First-principles data

Within Boltzmann transport at a constant relaxation time (r2SCAN's bands fitted to HSE06's, with spin-orbit coupling), CsTl3Br4 (Pm-3m) (temperature: 600, bands: hse06, doping: 21) is found to have a p-type power factor maximised over carrier concentration at 600 K for a 10 fs scattering time of 22.6 μW/(cm K²), a p-type PF_max (best axis, 600 K, τ = 10 fs) of 22.6 μW/(cm K²) and a peak σS² along the most favourable axis relative to σS² along the least favourable axis at equal p-type doping (600 K) of 1.0.